{"compound": "rubidium indium oxide (RbInO2)", "space_group": "P3121, no. 152", "method": "r2SCAN+rVV10", "shear modulus G [GPa]": 24, "Young's modulus [GPa]": 64}
{"compound": "lithium aluminum telluride (Li3Al5Te8)", "space_group": "P1, no. 1", "method": "r2SCAN+rVV10", "computed E_g [eV]": 0.9}
{"compound": "LiZn2PSe", "space_group": "R3m, no. 160", "method": "r2SCAN+rVV10", "mass density [g/cm^3]": 4.51, "energy relative to the most stable decomposition products [meV atom⁻¹]": 21, "crystal binding energy relative to isolated atoms [eV atom⁻¹]": 2.95}
{"compound": "K3Sr5Sm4AsS11", "space_group": "Pmma, no. 51", "system": "neutral point defect Vac_S, sulfur-rich environment", "method": "r2SCAN+rVV10", "formation energy [eV]": 4.9}